With r²SCAN+rVV10, we obtain for tetragonal MgCdGe2As4 (space group I-4, No. 82) (at 600 K) a cubic anharmonicity of the forces at classical thermal amplitudes as a percentage of the harmonic term of 25, a four-phonon percentage of the total scattering rate of heat-carrying phonons of 20 and a percentage of lattice thermal conductivity from wave-like tunnelling of 3. With DFT (r2SCAN), we obtain for orthorhombic-I ZrO2 (space group Pbca) (at 600 K) a cubic anharmonicity of the forces at classical thermal amplitudes as a percentage of the harmonic term of 18, a four-phonon percentage of the total scattering rate of heat-carrying phonons of 5 and a percentage of lattice thermal conductivity from wave-like tunnelling of 17. Calculations on tetragonal Ac3O4I (space group P4/mmm, No. 123) (at 300 K) with DFT (r2SCAN) yield a cubic anharmonicity of the forces at classical thermal amplitudes as a percentage of the harmonic term of 15, a four-phonon percentage of the total scattering rate of heat-carrying phonons of 15 and a percentage of lattice thermal conductivity from wave-like tunnelling of 3. Calculations on Ba2OS (space group Pmn21) (at 300 K) with r²SCAN+rVV10 yield a cubic anharmonicity of the forces at classical thermal amplitudes as a percentage of the harmonic term of 19, a four-phonon percentage of the total scattering rate of heat-carrying phonons of 11 and a percentage of lattice thermal conductivity from wave-like tunnelling of 9. With r²SCAN+rVV10, we obtain for orthorhombic Ba2MnAs2 (space group Ibam, No. 72) (at 300 K) a cubic anharmonicity of the forces at classical thermal amplitudes as a percentage of the harmonic term of 19, a four-phonon percentage of the total scattering rate of heat-carrying phonons of 6 and a percentage of lattice thermal conductivity from wave-like tunnelling of 6. Calculations on Ba3Hf2VO9 (space group C2/m) (at 300 K) with r²SCAN+U yield a cubic anharmonicity of the forces at classical thermal amplitudes as a percentage of the harmonic term of 14, a four-phonon percentage of the total scattering rate of heat-carrying phonons of 6 and a percentage of lattice thermal conductivity from wave-like tunnelling of 9. Calculations on TbWB4 (space group Pbam) (at 300 K) with DFT (r2SCAN) yield a cubic anharmonicity of the forces at classical thermal amplitudes as a percentage of the harmonic term of 11, a four-phonon percentage of the total scattering rate of heat-carrying phonons of 2 and a percentage of lattice thermal conductivity from wave-like tunnelling of 1. With r²SCAN+U, we obtain for Sr2FeScO5 (space group Cmc21) (at 600 K) a cubic anharmonicity of the forces at classical thermal amplitudes as a percentage of the harmonic term of 23, a four-phonon percentage of the total scattering rate of heat-carrying phonons of 12 and a percentage of lattice thermal conductivity from wave-like tunnelling of 26. With DFT (r2SCAN), we obtain for Mg2TeO5 (space group C2/c) (at 300 K) a cubic anharmonicity of the forces at classical thermal amplitudes as a percentage of the harmonic term of 13, a four-phonon percentage of the total scattering rate of heat-carrying phonons of 5 and a percentage of lattice thermal conductivity from wave-like tunnelling of 5. Calculations on triclinic ordered Hf0.25Zr0.75O2 (space group P-1, No. 2) (at 300 K) with DFT (r2SCAN) yield a cubic anharmonicity of the forces at classical thermal amplitudes as a percentage of the harmonic term of 12, a four-phonon percentage of the total scattering rate of heat-carrying phonons of 3 and a percentage of lattice thermal conductivity from wave-like tunnelling of 7. With DFT (r2SCAN), we obtain for SrSbAsO6 (space group P312) (at 300 K) a cubic anharmonicity of the forces at classical thermal amplitudes as a percentage of the harmonic term of 12, a four-phonon percentage of the total scattering rate of heat-carrying phonons of 5 and a percentage of lattice thermal conductivity from wave-like tunnelling of 2. With r²SCAN+U, we obtain for trigonal Ag2FeGaO4 (space group P-3m1, No. 164) (at 300 K) a cubic anharmonicity of the forces at classical thermal amplitudes as a percentage of the harmonic term of 17, a four-phonon percentage of the total scattering rate of heat-carrying phonons of 14 and a percentage of lattice thermal conductivity from wave-like tunnelling of 1. With DFT (r2SCAN), we obtain for Zn2GeSiAs4 (space group I-42m) (at 600 K) a cubic anharmonicity of the forces at classical thermal amplitudes as a percentage of the harmonic term of 23, a four-phonon percentage of the total scattering rate of heat-carrying phonons of 18 and a percentage of lattice thermal conductivity from wave-like tunnelling of 2. With r²SCAN+U, we obtain for rhombohedral Ni2FePdO6 (space group R3, No. 146) (at 600 K) a cubic anharmonicity of the forces at classical thermal amplitudes as a percentage of the harmonic term of 22, a four-phonon percentage of the total scattering rate of heat-carrying phonons of 4 and a percentage of lattice thermal conductivity from wave-like tunnelling of 7. With DFT (r2SCAN), we obtain for orthorhombic Na2Pd3O4 (space group Immm, No. 71) (at 600 K) a cubic anharmonicity of the forces at classical thermal amplitudes as a percentage of the harmonic term of 23, a four-phonon percentage of the total scattering rate of heat-carrying phonons of 15 and a percentage of lattice thermal conductivity from wave-like tunnelling of 3. With r²SCAN+rVV10, we obtain for Cs2S3 (space group Cmc21) (at 300 K) a cubic anharmonicity of the forces at classical thermal amplitudes as a percentage of the harmonic term of 27, a four-phonon percentage of the total scattering rate of heat-carrying phonons of 15 and a percentage of lattice thermal conductivity from wave-like tunnelling of 13.